Simulation summary

Gd$_{2}$(C$_{3}$H$_{2}$O$_{6}$)$_{3}$·6H$_{2}$O in R32 / r2SCAN+rVV10 / average Bader charge of Gd: 2.32 e / average Bader charge of H: 0.65 e / average Bader charge of C: 1.55 e / average Bader charge of O: -1.26 e
C$_{14}$H$_{10}$N$_{2}$NiO$_{4}$S$_{4}$ in P-1 / r2SCAN+rVV10 / average Bader charge of N: -1.38 e / average Bader charge of H: 0.22 e / average Bader charge of Ni: 0.56 e / average Bader charge of C: 0.39 e / average Bader charge of O: -1.19 e / average Bader charge of S: -0.16 e
Sr$_{4}$Pb$_{3}$SnTe$_{8}$ in R-3m / r2SCAN+rVV10 / average Bader charge of Sr: 1.46 e / average Bader charge of Pb: 0.83 e / average Bader charge of Sn: 0.80 e / average Bader charge of Te: -1.14 e
HfPt6Zn in P4/mmm / r2SCAN / average Bader charge of Hf: 2.01 e / average Bader charge of Pt: -0.46 e / average Bader charge of Zn: 0.76 e